According to LDA, a Mn₂FeSn(1 0 0) slab (Ama2, No. 40) (6.3 Å thick) has a net moment of 1.75 μB per atom.

At the GGA-PBEsol level, a (10-10)-oriented slab of Ta₂C (about 8 Å thick, with vanadium in place of the outermost tantalum) shows a net moment of 0.33 μB per atom.

According to GGA-PBEsol, the (11-20) surface of CoNiCu (P3m1) (3.7 Å film) has a net moment of 0.84 μB per atom.

According to GGA-PBEsol, a nanosheet of GeCrTe₃ (R-3, No. 148) (thickness of 2 layers) has a net moment of 0.60 μB per atom.

At the GGA-PBEsol level, a B2 CoFe(1 1 0) slab (7.9 Å thick) shows a net moment of 2.22 μB per atom.

According to revPBE, cubic K₂CrF₆ has a net moment of 0.22 μB per atom.

At the PBE+D3(BJ) level, a sheet of CuC2N2S2 (P-1) (1 layer) (remark: not the ground state; doubtful) shows a net moment of 0.13 μB per atom.

At the GGA-PBEsol level, the (10-10) surface of hcp Ni (P63/mmc) (6.4 Å film) shows a net moment of 0.67 μB per atom.

At the GGA-PBEsol level, a (010)-oriented slab of Ti₂GaSi (roughly 10 angstroms thick, using the ordered phase's crystallographic axes, outermost gallium atoms replaced by cadmium) shows a net moment of 0.18 μB per atom.

At the GGA-PBEsol level, the (100) surface of FeCoB2 (Pmn21) (9.0 Å film) shows a net moment of 0.27 μB per atom.

At the GGA-PBE level, a corundum-type V₂O₃(0001) slab (R-3c, No. 167) (9.6 Å thick) shows a net moment of 0.61 μB per atom.

At the r²SCAN level, Na₂MnTa₃O₈ (R3m, No. 160) shows a net moment of 0.14 μB per atom.

According to HSE, a sheet of rhombohedral CrCl3 (R-3) (2 layers) has a net moment of 0.75 μB per atom.

At the GGA-PBE level, HfTaTi2O8 (Cmm2) shows a net moment of 0.08 μB per atom.

According to GGA-PBEsol, a FeCoPd(1 1 0) slab (I4mm, No. 107) (7.8 Å thick) has a net moment of 1.65 μB per atom.

At the GGA-PBEsol level, a half-Heusler NiMnSb(1 1 0) slab (10.4 Å thick) shows a net moment of 1.33 μB per atom.